First-principles data

At the rev-vdW-DF2 level, antiperovskite Ca3SnO (Pm-3m) (-0.75% biaxial strain in the (111) plane) shows a lowest optical phonon at the zone centre (negative if imaginary) of 113.2 cm⁻¹.
At the PBEsol level, Rb3TlCl4 (I4/mmm) shows an elastic constant C13 of 6.22 GPa, an elastic constant C33 of 42.03 GPa, an elastic constant C44 of 4.71 GPa, a Poisson's ratio (Hill average) of 0.301, a longitudinal speed of sound in a polycrystal of 2.821 km/s and a transverse speed of sound in a polycrystal of 1.506 km/s.
According to EAM (force field), Zr2TiPt (P4/mmm) has a bulk modulus of 126 GPa.
At the PET-OMAD-S (machine-learned potential) level, monoclinic Ca3 La1 Pd2 Zn4 (#5) shows a formation energy of -0.5 eV per atom.
At the PBEsol level, CaHgI2 (R-3m) shows a calculated band gap of 3.0 eV.
At the SOGGA level, monoclinic Cl3 Hg3 N1 (#6) (remark: doubtful) shows a lowest optical phonon at the zone centre (negative if imaginary) of 16.19 cm⁻¹.
According to r²SCANh, rhombohedral ordered CdS₀.₄Se₀.₆ (#160) (biaxially strained by -0.5% in the (0001) plane) has a calculated band gap of 1.6 eV.
According to rVV10, orthorhombic Ag1 C1 N1 O1 (#63) (biaxially strained by +2% in the (100) plane) has a volume of 15 Å³ per atom.